Simulation summary

Nb2RuB2 in P4/mnc by revTPSS → E_form -0.7 eV/atom
VW12Mo11O48 in Cmmm by r²SCAN+U → volume per atom 12 Å^3/atom
NaMgAs in P4/nmm by the study of doping limits (r²SCAN+rVV10, against HSE06's band edges) → E_CBM − E_pin for n-type doping -0.39 eV, Fermi-level limit for hole doping, measured upward from the top of the valence band -0.06 eV, lesser of the p-type doping limit above EV and the n-type doping limit below EC -0.39 eV
Ti4AgN2 in Cmcm by r²SCAN → volumetric mass density 6.08 g/cm³, energy above the lowest-energy combination of other phases 113 meV per atom, cohesive energy 5.59 eV/atom, DOS at the Fermi level 0.44 per eV per atom
MnAu4(110) in I4/m by r²SCAN → WF 4.9 eV
Ho2MoC2 in P42/mnm, (001) surface by learned potential, on a structure that it relaxed and DFT didn't → ML-potential ΔE_ads(OH) on the ML-relaxed, not DFT-relaxed, structure -2.60 eV
α-ThSi2-type lanthanum disilicide(112) in I41/amd by r²SCAN → surface energy per unit area 0.8 J m-2
Hf2CoCuGe2 in P3m1 by r²SCAN → Wulff shape elongation 1, equilibrium morphology flatness 1.17, proportion of the equilibrium particle surface occupied by the dominant facet type 20 %, Wulff-shape surface energy Σγ_hkl A_hkl/ΣA_hkl 2.047 J m-2, formation energy of a 5 nm nanoparticle -0.328 eV/atom, equilibrium crystal shape (ECS) sphericity Ψ 0.97